Crystal; Space group; Method; Result
Zn-MOF-74 with Zn at 3 of the six metal sites and N on the linker rings; -; our DFT code (rVV10); "Eb(PH3) 70.0 kJ/mol; Eb(CO2) 40.8 kJ/mol; largest cavity diameter 11.4 Å; limiting pore diameter 11 Å"
Li5Pb2Cl13; P-1; r²SCAN+rVV10; mean atomic volume 22.7 Å^3/atom
P in Si(001) at +3.65% strain under Sb at Δμ = −0.44 eV; -; our DFT code (LDA); "surface energy (E_surf) 0.864 J/m^2; clearing potential Δμ_clear -0.960 eV; mean surface stress 0.411 N/m; chemical-potential margin to the nearest phase boundary 0.47 eV; segregation energy (E_segr) -0.399 eV"
Ag with 0.08% Cu, 40 nm grains and Σ5(310) boundaries; -; VASP (PBEsol) with Borisov's relation; "activation energy for Ag diffusion at the annealed coverage 0.328 eV; solute concentration within the grains 0.069 at%; segregation energy (E_segr) -0.227 eV"